Relaxed structures from a DFT study of Y on B's site at the coherent twin boundary on (111) in BAs (F-43m); a rotation twin

They can include metastable forms, forms that only their symmetry keeps from distorting, and reference structures, such as a clean host or a free molecule. Many lattices were held, and may come from another functional. Learned potentials proposed many of the starting structures, and made any amorphous part.

A periodic cell with the fault and a point defect at one site (144 As, 143 B and 1 Y atoms), relaxed in r2SCAN:
288
Lattice="10.1538 -5.8623 0 0 11.7246 0 0 0 33.2042" pbc="T T T"
As 8.457 -2.941 2.034
As 3.382 -0.009 2.034
As 6.77 -0.01 2.033
As 10.151 -0.015 2.032
As 1.689 2.921 2.034
As 5.076 2.921 2.034
As 8.463 2.922 2.024
As 3.381 5.847 2.032
As 6.763 5.853 2.033
As 10.151 5.853 2.034
As 1.69 8.781 2.03
As 5.07 8.784 2.024
B 10.151 -3.917 2.723
B 5.077 -0.988 2.716
B 8.459 -0.99 2.726
B 3.382 1.945 2.724
B 6.775 1.947 2.712
B 10.152 1.937 2.712
B 1.69 4.872 2.726
B 5.074 4.872 2.725
B 8.456 4.874 2.716
B 3.381 7.799 2.712
B 6.758 7.81 2.712
B 1.69 10.735 2.719
As 10.151 -3.921 4.793
As 5.078 -0.99 4.783
As 8.46 -0.996 4.798
As 3.381 1.942 4.793
As 6.782 1.946 4.776
As 10.151 1.928 4.776
As 1.689 4.867 4.799
As 5.071 4.866 4.798
As 8.453 4.872 4.783
As 3.381 7.79 4.777
As 6.75 7.809 4.776
As 1.689 10.729 4.786
B 5.096 0.975 5.446
B 10.147 3.876 5.45
B 8.437 6.838 5.446
B 3.385 9.738 5.45
B 6.764 -1.968 5.486
B 10.152 -1.971 5.496
B 1.689 0.958 5.485
B 8.464 0.958 5.48
B 3.38 3.891 5.496
B 6.768 3.894 5.486
B 1.689 6.821 5.481
B 5.069 6.82 5.479
As 5.114 0.978 7.498
As 10.134 3.865 7.504
As 8.417 6.84 7.498
As 3.397 9.728 7.505
As 6.765 -1.969 7.564
As 1.688 0.957 7.559
As 8.468 0.951 7.554
As 0.008 3.885 7.572
As 3.37 3.884 7.572
As 6.766 3.893 7.564
As 1.689 6.818 7.556
As 5.063 6.813 7.554
B 3.444 -0.04 8.118
B 10.087 5.822 8.117
B 8.459 -2.946 8.249
B 5.073 2.916 8.249
B 8.455 2.898 8.249
B 1.689 8.787 8.218
B 5.077 8.761 8.249
B 6.782 -0.012 8.256
B 1.689 2.907 8.291
B 0.004 5.842 8.262
B 3.374 5.842 8.262
B 6.75 5.85 8.256
As 3.877 -0.175 10.084
As 9.655 5.688 10.084
As 1.688 8.789 10.311
As 8.459 -2.937 10.351
As 6.857 -0.012 10.367
As 1.688 2.794 10.398
As 5.072 2.926 10.351
As 8.43 2.852 10.352
As 0.026 5.833 10.363
As 3.353 5.832 10.363
As 6.675 5.85 10.366
As 5.101 8.714 10.352
B 10.065 3.86 11.011
B 3.466 9.721 11.011
B 6.772 -1.969 11.053
B 8.512 0.928 11.067
B 5.213 0.993 11.056
B 0.029 3.868 11.057
B 3.348 3.867 11.057
B 6.759 3.894 11.053
B 1.69 6.832 11.055
B 5.02 6.791 11.067
B 8.319 6.855 11.055
Y 1.689 0.022 11.331
As 8.45 -4.864 13.139
As 3.403 -1.916 13.134
As 6.776 -1.937 13.129
As 10.144 -1.928 13.139
As 5.083 0.999 13.139
As 8.468 0.996 13.137
As 3.388 3.934 13.139
As 6.757 3.925 13.129
As 10.13 3.946 13.134
As 1.69 6.861 13.127
As 5.066 6.858 13.137
As 1.689 1.15 13.58
B 6.759 -3.886 13.833
B 8.461 -0.951 13.837
B 5.092 -0.949 13.832
B 6.774 1.976 13.833
B 1.689 4.905 13.83
B 5.071 4.911 13.837
B 8.44 4.914 13.831
B 0.008 7.841 13.826
B 3.372 7.841 13.827
B 10.071 -3.826 13.948
B 1.689 -0.93 13.913
B 3.461 2.036 13.948
As 6.76 -3.88 15.914
As 5.078 -0.951 15.909
As 8.454 -0.951 15.915
As 6.773 1.982 15.914
As 1.69 4.912 15.906
As 5.079 4.912 15.915
As 8.455 4.911 15.909
As 0.002 7.845 15.908
As 3.377 7.846 15.908
As 10.097 -3.852 15.987
As 1.689 -0.968 15.955
As 3.436 2.011 15.987
B 10.139 -5.833 16.613
B 5.069 -2.905 16.599
B 3.393 0.03 16.613
B 6.767 0.029 16.603
B 10.15 0.025 16.596
B 1.69 2.964 16.617
B 8.463 2.957 16.599
B 3.382 5.888 16.596
B 6.765 5.892 16.602
B 1.689 8.807 16.626
B 8.423 -2.886 16.654
B 5.11 2.976 16.655
As 10.148 -5.841 18.682
As 5.072 -2.908 18.674
As 8.44 -2.897 18.705
As 3.386 0.021 18.682
As 6.765 0.024 18.676
As 10.151 0.023 18.671
As 1.69 2.959 18.683
As 5.094 2.965 18.705
As 8.462 2.955 18.674
As 3.382 5.886 18.671
As 6.768 5.887 18.676
As 1.69 8.807 18.689
B 8.455 -4.86 19.371
B 3.382 -1.934 19.369
B 6.754 -1.925 19.381
B 10.148 -1.928 19.369
B 1.69 1 19.363
B 5.078 1.002 19.371
B 8.459 1 19.362
B 3.386 3.934 19.369
B 6.78 3.937 19.381
B 10.152 3.928 19.369
B 1.69 6.855 19.37
B 5.074 6.862 19.362
As 8.459 -4.867 21.438
As 3.383 -1.937 21.437
As 6.76 -1.932 21.444
As 10.152 -1.934 21.437
As 1.691 0.995 21.434
As 5.077 0.995 21.439
As 8.46 0.995 21.433
As 3.384 3.928 21.437
As 6.775 3.93 21.444
As 10.152 3.925 21.437
As 1.69 6.853 21.437
As 5.075 6.857 21.433
B 6.765 -3.89 22.124
B 10.152 -3.89 22.122
B 1.691 -0.96 22.122
B 5.071 -0.958 22.13
B 8.458 -0.959 22.124
B 3.383 1.972 22.122
B 6.77 1.972 22.124
B 10.152 1.97 22.123
B 1.691 4.901 22.127
B 5.077 4.904 22.124
B 8.464 4.904 22.131
B 3.382 7.832 22.123
As 6.767 -3.896 24.191
As 1.691 -0.965 24.19
As 5.074 -0.964 24.194
As 8.46 -0.965 24.19
As -0.001 1.966 24.189
As 3.383 1.966 24.19
As 6.769 1.966 24.191
As 10.152 1.965 24.19
As 1.691 4.896 24.192
As 5.077 4.898 24.191
As 8.462 4.898 24.194
As 3.383 7.827 24.19
B 5.075 -2.92 24.88
B 8.46 -2.92 24.878
B 0 0.012 24.881
B 3.382 0.011 24.88
B 6.767 0.011 24.88
B 10.152 0.01 24.88
B 1.691 2.941 24.88
B 5.076 2.942 24.878
B 8.461 2.942 24.88
B 3.383 5.873 24.88
B 6.768 5.874 24.88
B 1.691 8.804 24.878
As 10.153 -5.856 26.969
As 5.075 -2.926 26.969
As 8.46 -2.926 26.968
As 3.382 0.006 26.969
As 6.768 0.006 26.969
As 10.152 0.005 26.969
As 1.691 2.936 26.969
As 5.075 2.937 26.968
As 8.46 2.937 26.969
As 3.383 5.868 26.969
As 6.768 5.868 26.969
As 1.691 8.799 26.968
B 6.768 -3.903 27.661
B 10.152 -3.903 27.662
B 1.691 -0.972 27.661
B 5.075 -0.972 27.661
B 8.46 -0.972 27.661
B 3.383 1.959 27.662
B 6.768 1.959 27.662
B 10.152 1.959 27.661
B 1.691 4.89 27.661
B 5.075 4.89 27.661
B 8.46 4.89 27.661
B 3.383 7.821 27.661
As 6.767 -3.908 29.726
As 10.152 -3.908 29.726
As 1.69 -0.977 29.725
As 5.075 -0.977 29.726
As 8.46 -0.977 29.725
As 3.383 1.954 29.726
As 6.767 1.954 29.726
As 10.152 1.954 29.726
As 1.69 4.885 29.726
As 5.075 4.885 29.726
As 8.46 4.886 29.726
As 3.382 7.816 29.726
B 6.768 -1.955 30.413
B 10.152 -1.955 30.413
B 1.69 0.976 30.413
B 5.075 0.976 30.414
B 8.46 0.976 30.412
B 3.383 3.907 30.413
B 6.767 3.908 30.413
B 10.153 3.908 30.412
B 1.69 6.838 30.413
B 5.075 6.838 30.412
B 8.459 6.839 30.414
B 3.382 9.77 30.412
As 6.767 -1.959 32.48
As 10.151 -1.961 32.48
As 1.69 0.972 32.482
As 5.075 0.972 32.482
As 8.461 0.971 32.48
As 3.382 3.901 32.48
As 6.767 3.903 32.48
As 1.69 6.832 32.481
As 5.073 6.833 32.48
As 8.458 6.834 32.482
As -0.001 9.766 32.479
As 3.381 9.766 32.479
B 8.459 -2.937 33.169
B 3.383 -0.006 33.169
B 6.769 -0.006 33.169
B 10.152 -0.009 33.168
B 1.69 2.925 33.17
B 5.075 2.925 33.169
B 8.462 2.926 33.163
B 3.382 5.853 33.168
B 6.765 5.856 33.169
B 10.151 5.857 33.169
B 1.69 8.787 33.167
B 5.073 8.788 33.164

A periodic cell with the fault and a point defect at one site (144 As, 143 B and 1 Y atoms), relaxed in r2SCAN:
288
Lattice="10.1538 -5.8623 0 0 11.7246 0 0 0 33.2042" pbc="T T T"
As 5.085 -2.928 2.034
As 8.467 -2.924 2.036
As 0.007 0.006 2.037
As 3.39 0.006 2.036
As 6.773 0.009 2.027
As 1.698 2.937 2.037
As 5.085 2.939 2.032
As 8.472 2.94 2.034
As 0.004 5.871 2.035
As 3.392 5.865 2.027
As 6.781 5.871 2.034
As 1.7 8.798 2.036
B 6.779 -3.901 2.728
B 1.698 -0.971 2.726
B 5.086 -0.972 2.718
B 8.461 -0.965 2.715
B 0.006 1.96 2.726
B 3.393 1.961 2.721
B 6.782 1.965 2.714
B 1.699 4.894 2.719
B 5.091 4.895 2.714
B 8.471 4.893 2.728
B 0.009 7.825 2.728
B 3.393 7.814 2.714
As 6.785 -3.899 4.8
As 1.702 -0.969 4.795
As 5.089 -0.973 4.785
As 8.459 -0.958 4.779
As 0.01 1.962 4.795
As 3.399 1.965 4.788
As 6.79 1.969 4.778
As 1.7 4.897 4.785
As 5.099 4.899 4.779
As 8.477 4.896 4.801
As 0.014 7.829 4.8
As 3.398 7.808 4.779
B 10.143 -1.933 5.449
B 3.396 9.754 5.448
B 8.476 -4.876 5.498
B 6.779 -1.944 5.488
B 1.708 0.988 5.488
B 5.105 0.992 5.452
B 8.474 0.992 5.482
B 3.41 3.929 5.452
B 6.784 3.919 5.482
B 1.704 6.846 5.488
B 5.095 6.846 5.482
B 0.013 9.781 5.498
As 10.132 -1.918 7.501
As 5.121 0.986 7.506
As 3.413 3.945 7.506
As 3.403 9.736 7.5
As 8.487 -4.882 7.574
As 6.782 -1.945 7.565
As 1.709 0.988 7.562
As 8.478 1 7.556
As 6.787 3.92 7.557
As 1.705 6.848 7.566
As 5.104 6.845 7.556
As 0.014 9.793 7.574
B 3.451 -0.034 8.12
B 1.695 3.008 8.12
B 5.082 2.936 8.219
B 5.095 -2.938 8.258
B 8.474 -2.923 8.251
B 0.02 0.013 8.293
B 6.799 0.015 8.251
B 8.475 2.949 8.264
B 0.002 5.884 8.258
B 3.411 5.883 8.251
B 6.79 5.868 8.264
B 1.704 8.803 8.251
As 3.784 -0.341 10.086
As 1.596 3.452 10.085
As 5.082 2.935 10.312
As 8.467 -2.928 10.353
As 6.851 0.017 10.355
As 0.118 0.07 10.399
As 10.118 0.086 10.369
As 8.474 2.973 10.365
As 3.438 5.928 10.355
As 6.809 5.854 10.365
As 5.133 8.722 10.368
As 1.697 8.799 10.353
B 5.161 0.929 11.013
B 3.385 4.008 11.013
B 8.512 -4.893 11.058
B 6.784 -1.951 11.055
B 10.07 -1.841 11.057
B 8.476 1.05 11.069
B 6.776 3.913 11.057
B 5.145 6.818 11.069
B 1.701 6.853 11.055
B 3.44 9.643 11.057
B 0.019 9.821 11.058
Y 2.519 1.457 11.333
As 6.76 -1.969 13.132
As 10.131 -1.957 13.14
As 5.055 0.941 13.136
As 8.442 0.977 13.139
As 3.341 3.909 13.136
As 6.751 3.899 13.129
As 10.135 3.891 13.141
As 1.673 6.841 13.132
As 5.066 6.824 13.139
As 8.436 6.833 13.141
As 3.37 9.753 13.14
As 1.543 0.892 13.581
B 5.061 -1.006 13.833
B 8.439 -0.981 13.835
B 10.13 1.945 13.839
B 6.743 1.951 13.828
B 1.658 4.888 13.833
B 5.061 4.865 13.828
B 8.444 4.876 13.832
B 3.369 7.8 13.835
B 6.748 7.803 13.839
B 10.043 -3.88 13.949
B 3.343 1.931 13.915
B 1.661 10.639 13.949
As 5.056 -0.993 15.911
As 8.434 -0.986 15.916
As 6.742 1.944 15.91
As 10.133 1.938 15.917
As 1.668 4.877 15.911
As 5.054 4.867 15.909
As 8.438 4.872 15.908
As 3.363 7.798 15.916
As 6.743 7.808 15.917
As 10.077 -3.889 15.989
As 3.377 1.951 15.957
As 1.67 10.673 15.988
B 3.364 -0.024 16.615
B 6.744 -0.009 16.601
B 10.128 -0.013 16.604
B 1.66 2.927 16.615
B 5.065 2.925 16.628
B 8.439 2.918 16.598
B 3.364 5.846 16.601
B 10.124 5.846 16.618
B 6.746 5.851 16.598
B 5.051 8.779 16.604
B 8.404 -2.923 16.656
B 1.671 8.741 16.657
As 8.422 -2.931 18.707
As 3.367 -0.014 18.684
As 6.746 -0.009 18.676
As 10.132 -0.013 18.678
As 1.67 2.924 18.684
As 5.063 2.924 18.69
As 8.44 2.92 18.673
As 3.365 5.848 18.676
As 10.128 5.848 18.685
As 6.748 5.851 18.673
As 1.672 8.76 18.707
As 5.054 8.783 18.678
B 6.737 -1.958 19.383
B 10.129 -1.963 19.373
B 1.671 0.966 19.365
B 5.058 0.967 19.37
B 8.441 0.966 19.364
B 3.366 3.898 19.37
B 6.754 3.9 19.371
B 10.132 3.892 19.371
B 1.672 6.814 19.383
B 5.056 6.828 19.363
B 8.436 6.83 19.371
B 3.364 9.755 19.373
As 6.746 -1.958 21.445
As 10.137 -1.962 21.44
As 1.675 0.968 21.436
As 5.061 0.969 21.439
As 8.445 0.969 21.434
As 3.368 3.9 21.439
As 6.756 3.901 21.438
As 10.136 3.898 21.439
As 1.676 6.822 21.445
As 5.06 6.83 21.434
As 8.443 6.83 21.439
As 3.369 9.761 21.44
B 10.137 -3.917 22.124
B 5.058 -0.983 22.132
B 8.444 -0.984 22.126
B 3.369 1.946 22.124
B 6.754 1.947 22.124
B 10.138 1.944 22.125
B 1.676 4.873 22.132
B 5.062 4.877 22.124
B 8.446 4.877 22.128
B 3.369 7.806 22.126
B 6.751 7.809 22.125
B 1.676 10.739 22.124
As 10.142 -3.914 24.191
As 5.063 -0.981 24.196
As 8.449 -0.982 24.192
As 3.373 1.948 24.192
As 6.758 1.949 24.191
As 10.142 1.948 24.192
As 1.681 4.878 24.196
As 5.066 4.88 24.191
As 8.45 4.88 24.194
As 3.374 7.81 24.192
As 6.757 7.811 24.192
As 1.68 10.742 24.191
B 8.45 -2.936 24.88
B 3.372 -0.005 24.882
B 6.758 -0.005 24.882
B 10.143 -0.006 24.882
B 1.681 2.925 24.882
B 5.066 2.926 24.88
B 8.451 2.926 24.881
B 3.374 5.856 24.882
B 6.758 5.857 24.881
B 10.143 5.857 24.881
B 1.681 8.788 24.88
B 5.065 8.788 24.882
As 8.454 -2.933 26.97
As 3.376 -0.002 26.971
As 6.762 -0.002 26.971
As 10.146 -0.002 26.971
As 1.684 2.928 26.971
As 5.069 2.929 26.97
As 8.454 2.929 26.97
As 3.377 5.86 26.971
As 6.761 5.86 26.97
As 10.146 5.86 26.97
As 1.685 8.791 26.97
As 5.069 8.791 26.971
B 10.147 -3.91 27.663
B 5.07 -0.979 27.663
B 8.455 -0.979 27.664
B 3.378 1.952 27.663
B 6.763 1.953 27.663
B 10.147 1.953 27.663
B 1.685 4.883 27.663
B 5.07 4.883 27.663
B 8.455 4.884 27.663
B 3.378 7.815 27.663
B 6.763 7.815 27.663
B 1.686 10.746 27.663
As 6.767 -3.907 29.727
As 10.151 -3.907 29.728
As 1.689 -0.976 29.728
As 5.074 -0.976 29.728
As 8.459 -0.976 29.728
As 3.381 1.955 29.727
As 6.766 1.955 29.728
As 10.151 1.955 29.727
As 1.689 4.886 29.728
As 5.074 4.886 29.728
As 8.459 4.886 29.727
As 3.382 7.817 29.728
B 8.46 -4.884 30.415
B 3.383 -1.953 30.416
B 6.767 -1.953 30.415
B 10.152 -1.953 30.416
B 1.69 0.978 30.415
B 5.074 0.979 30.414
B 8.46 0.979 30.414
B 3.382 3.909 30.414
B 6.768 3.91 30.415
B 10.152 3.91 30.415
B 1.69 6.841 30.415
B 5.076 6.841 30.414
As 8.465 -4.881 32.482
As 3.387 -1.951 32.484
As 6.772 -1.951 32.482
As 1.694 0.981 32.484
As 5.078 0.981 32.481
As 8.464 0.982 32.482
As 0.002 3.912 32.484
As 3.386 3.911 32.481
As 6.773 3.913 32.483
As 1.694 6.843 32.482
As 5.08 6.842 32.482
As 0.003 9.775 32.482
B 5.081 -2.928 33.17
B 8.465 -2.927 33.172
B 0.003 0.004 33.172
B 3.387 0.004 33.171
B 6.771 0.006 33.166
B 1.695 2.935 33.172
B 5.081 2.936 33.169
B 8.467 2.937 33.17
B 0.002 5.868 33.171
B 3.388 5.864 33.166
B 6.775 5.868 33.17
B 1.696 8.797 33.171

A periodic cell with the fault and a point defect at one site (144 As, 143 B and 1 Y atoms), relaxed in r2SCAN:
288
Lattice="10.1538 -5.8623 0 0 11.7246 0 0 0 33.2042" pbc="T T T"
As 10.15 -5.86 2.048
As 8.458 -2.93 2.048
As 3.382 0.001 2.048
As 6.768 0.002 2.043
As 10.15 0.001 2.045
As 1.688 2.933 2.048
As 5.075 2.932 2.045
As 8.463 2.935 2.04
As 3.382 5.859 2.04
As 6.767 5.865 2.045
As 1.69 8.795 2.045
As 5.074 8.794 2.043
B 6.766 -3.905 2.737
B 10.152 -3.907 2.74
B 1.688 -0.973 2.738
B 5.077 -0.977 2.733
B 8.457 -0.976 2.737
B 3.379 1.956 2.738
B 6.773 1.959 2.726
B 10.153 1.955 2.732
B 1.689 4.887 2.736
B 5.076 4.886 2.732
B 8.458 4.888 2.736
B 3.382 7.811 2.725
As 6.763 -3.904 4.808
As 10.146 -3.904 4.815
As 5.078 -0.978 4.802
As 8.454 -0.974 4.808
As 3.386 1.961 4.811
As 6.779 1.962 4.79
As 10.153 1.953 4.802
As 1.687 4.888 4.808
As 5.078 4.886 4.802
As 8.456 4.888 4.808
As 3.382 7.803 4.79
As 1.687 10.742 4.811
B 6.765 -1.952 5.511
B 10.145 -1.947 5.5
B 1.689 0.979 5.499
B 5.094 0.988 5.466
B 8.463 0.98 5.493
B 3.385 3.918 5.495
B 6.767 3.91 5.5
B 10.145 3.903 5.495
B 1.689 6.84 5.5
B 5.075 6.837 5.493
B 8.451 6.843 5.5
B 3.383 9.75 5.466
As 5.112 0.999 7.52
As 3.383 9.729 7.519
As 6.761 -1.95 7.592
As 10.136 -1.937 7.569
As 1.674 0.987 7.587
As 8.465 0.981 7.563
As 3.386 3.932 7.562
As 6.766 3.91 7.575
As 10.134 3.895 7.561
As 1.689 6.841 7.575
As 5.075 6.834 7.563
As 8.437 6.846 7.569
B 3.445 -0.035 8.163
B 8.456 -2.928 8.275
B 6.789 0.012 8.28
B 10.147 0.016 8.275
B 5.066 2.941 8.256
B 8.448 2.92 8.275
B 1.689 3.01 8.273
B 10.083 5.826 8.273
B 3.387 5.879 8.275
B 6.752 5.86 8.275
B 1.679 8.798 8.256
B 5.076 8.77 8.28
As 4.247 -0.497 9.987
As 1.654 3.302 10.331
As 9.811 5.711 10.33
As 8.453 -2.926 10.371
As 6.876 0.021 10.393
As 10.134 0.068 10.375
As 5.055 2.945 10.352
As 8.417 2.888 10.374
As 6.701 5.845 10.375
As 3.4 5.923 10.374
As 5.112 8.69 10.393
As 1.669 8.806 10.352
Y 2.047 0.77 10.454
B 6.774 -1.957 11.073
B 10.08 -1.849 11.083
B 5.165 1.003 11.072
B 8.494 0.999 11.097
B 10.08 3.839 11.073
B 6.754 3.901 11.067
B 3.408 4.007 11.073
B 5.074 6.8 11.097
B 1.691 6.857 11.067
B 8.333 6.851 11.083
B 3.406 9.681 11.072
As 6.769 -1.954 13.144
As 3.376 -1.947 13.141
As 10.141 -1.94 13.147
As 5.066 0.981 13.141
As 3.379 3.919 13.146
As 6.754 3.907 13.14
As 10.141 3.908 13.146
As 8.443 6.844 13.147
As 1.685 6.853 13.14
As 1.69 0.979 13.18
As 8.463 0.985 13.158
As 5.07 6.834 13.158
B 10.145 -3.903 13.832
B 5.073 -0.975 13.824
B 8.454 -0.97 13.843
B 6.761 1.956 13.834
B 10.149 1.962 13.846
B 1.684 4.897 13.829
B 5.068 4.886 13.846
B 8.447 4.886 13.829
B 3.379 7.822 13.834
B 6.759 7.819 13.843
B 3.378 1.961 13.853
B 1.682 10.75 13.853
As 6.761 -3.903 15.913
As 10.14 -3.9 15.903
As 5.069 -0.973 15.9
As 8.453 -0.973 15.912
As 3.39 1.966 15.915
As 6.762 1.958 15.908
As 10.151 1.958 15.915
As 1.685 4.891 15.903
As 5.072 4.886 15.915
As 8.453 4.889 15.903
As 3.377 7.821 15.908
As 1.685 10.738 15.915
B 10.147 -5.859 16.591
B 5.069 -2.926 16.596
B 8.453 -2.926 16.604
B 3.377 0.004 16.592
B 6.761 0.004 16.596
B 10.147 0.004 16.598
B 1.686 2.936 16.591
B 5.076 2.936 16.611
B 8.455 2.935 16.596
B 3.378 5.866 16.596
B 6.763 5.866 16.598
B 1.688 8.792 16.611
As 10.147 -5.859 18.663
As 5.071 -2.927 18.667
As 8.454 -2.927 18.671
As 3.38 0.003 18.665
As 6.762 0.003 18.667
As 10.149 0.002 18.669
As 1.686 2.935 18.664
As 5.075 2.935 18.675
As 8.456 2.935 18.668
As 3.379 5.865 18.667
As 6.765 5.865 18.669
As 1.688 8.792 18.675
B 8.456 -4.882 19.358
B 3.379 -1.951 19.359
B 6.762 -1.95 19.359
B 10.148 -1.952 19.358
B 1.686 0.98 19.353
B 5.071 0.98 19.359
B 8.456 0.98 19.356
B 3.379 3.911 19.357
B 6.766 3.912 19.362
B 10.149 3.911 19.357
B 1.687 6.84 19.362
B 5.071 6.843 19.356
As 8.457 -4.883 21.428
As 3.38 -1.951 21.429
As 6.764 -1.951 21.429
As 10.149 -1.952 21.428
As 1.687 0.98 21.425
As 5.072 0.979 21.429
As 8.456 0.98 21.427
As 3.379 3.911 21.427
As 6.766 3.911 21.43
As 10.149 3.911 21.427
As 1.688 6.84 21.43
As 5.072 6.842 21.427
B 6.764 -3.906 22.117
B 10.149 -3.906 22.116
B 1.687 -0.974 22.116
B 5.072 -0.975 22.119
B 8.457 -0.975 22.117
B 3.379 1.956 22.116
B 6.764 1.956 22.117
B 10.149 1.957 22.117
B 1.687 4.887 22.119
B 5.072 4.888 22.117
B 8.457 4.888 22.119
B 3.38 7.819 22.117
As 6.765 -3.906 24.186
As 10.15 -3.906 24.186
As 1.688 -0.975 24.186
As 5.073 -0.975 24.187
As 8.458 -0.975 24.186
As 3.38 1.956 24.186
As 6.765 1.956 24.186
As 10.15 1.956 24.186
As 1.688 4.887 24.187
As 5.073 4.888 24.186
As 8.458 4.888 24.187
As 3.381 7.819 24.186
B 10.15 -5.86 24.877
B 5.073 -2.929 24.877
B 8.458 -2.929 24.876
B 3.38 0.002 24.877
B 6.765 0.002 24.877
B 10.15 0.002 24.877
B 1.688 2.933 24.877
B 5.072 2.933 24.876
B 8.457 2.933 24.877
B 3.38 5.864 24.877
B 6.765 5.864 24.877
B 1.688 8.796 24.876
As 10.151 -5.861 26.969
As 5.074 -2.93 26.968
As 8.459 -2.93 26.968
As 3.381 0.002 26.968
As 6.766 0.002 26.968
As 10.151 0.002 26.968
As 1.689 2.933 26.968
As 5.074 2.933 26.968
As 8.458 2.933 26.968
As 3.381 5.864 26.969
As 6.766 5.864 26.968
As 1.689 8.795 26.968
B 6.766 -3.906 27.663
B 10.151 -3.906 27.663
B 1.689 -0.975 27.663
B 5.074 -0.975 27.663
B 8.459 -0.975 27.663
B 3.382 1.956 27.663
B 6.766 1.956 27.663
B 10.151 1.956 27.663
B 1.689 4.887 27.663
B 5.074 4.887 27.663
B 8.458 4.887 27.663
B 3.381 7.818 27.663
As 6.766 -3.907 29.73
As 10.151 -3.907 29.73
As 1.69 -0.975 29.73
As 5.074 -0.976 29.73
As 8.459 -0.976 29.73
As 3.382 1.955 29.729
As 6.766 1.956 29.73
As 10.151 1.956 29.73
As 1.689 4.887 29.73
As 5.074 4.886 29.73
As 8.459 4.887 29.73
As 3.381 7.818 29.73
B 8.459 -4.884 30.419
B 3.382 -1.952 30.419
B 6.767 -1.953 30.419
B 10.151 -1.953 30.419
B 1.69 0.979 30.42
B 5.074 0.978 30.419
B 8.459 0.979 30.419
B 3.381 3.909 30.418
B 6.766 3.91 30.419
B 10.152 3.911 30.418
B 1.689 6.841 30.419
B 5.074 6.841 30.419
As 8.459 -4.884 32.49
As 3.382 -1.952 32.489
As 6.767 -1.953 32.489
As 10.151 -1.953 32.49
As 1.689 0.979 32.49
As 5.074 0.978 32.489
As 8.459 0.979 32.488
As 3.381 3.908 32.488
As 6.766 3.91 32.49
As 10.152 3.911 32.488
As 1.689 6.841 32.49
As 5.074 6.84 32.488
B 10.151 -5.86 33.18
B 5.075 -2.93 33.177
B 8.46 -2.93 33.18
B 3.382 0.002 33.181
B 6.767 0.001 33.177
B 10.151 0.001 33.179
B 1.689 2.933 33.18
B 5.073 2.932 33.179
B 8.461 2.934 33.176
B 3.382 5.861 33.176
B 6.767 5.864 33.179
B 1.69 8.796 33.179
